{"compound": "SrSi2", "space_group": "P-3m1, #164", "method": "WC", "electronic density of states near the Fermi level (within about 0.2 eV) [states/eV per atom]": 0.208, "average v_F [10⁵ m/s]": 6.266}
{"compound": "CoPtSe4", "space_group": "P2/m, #10", "system": "+1.5% uniaxial strain along [010]", "method": "DFT (PBEsol)", "electronic density of states near the Fermi level (within about 0.2 eV) [states/eV per atom]": 0.341}